Calculated properties

| formula | space group | method | result |
|---|---|---|---|
| CsRbPdHgI₆ | P4₂/mmc, no. 131 | HSE06 hybrid DFT | computed VBM–CBM gap 1.89 eV |
| Na₆Ni₅Ag₂O₁₀ | Cm, no. 8 | PBE+U | net magnetic moment μ 0.35 μB/atom |